With DFT-r2SCAN, we obtain for Si0.49Al0.39Mg0.12O1.685 glass (remark: a learned potential made the glass) a calculated electronic band gap taking tail states into account of 4.502 eV.
With r²SCAN with HSE06's shift, we obtain for Hf0.54Mg0.31Al0.15OxNy glass (N/(N+O) = 0.35) (remark: a learned potential made the glass) a calculated E_Tauc of 3.627 eV and a RI at 633 nm of 2.166.